DFT results

At the rev-vdW-DF2 level, CH3C(C)C(CH2)(CH3)O on the (0001) surface of ruthenium shows a smallest bond length between C of the adsorbate and Ru of the surface of 1.98 Å, a smallest bond length between O of the adsorbate and Ru of the surface of 2.07 Å, a longest C–C bond in the adsorbed species of 1.55 Å and a C-O bond length of the adsorbed species of 1.50 Å.